Computed values

With DFT (r2SCAN), we obtain for the (100) surface of Co4GeO8 (F-43m) (no spin) a surface energy of 0.84 J m-2.
With DFT (r2SCAN), we obtain for a (110)-oriented Al32Sb16P15N surface (#82) a surface energy of 0.77 J m-2.
With DFT (r2SCAN), we obtain for a (110)-oriented half-Heusler MgCuSn surface a surface energy of 1.00 J m-2.
With r2SCAN+rVV10, we obtain for a (301)-oriented Mg8Al surface (#139) a surface energy of 0.70 J m-2.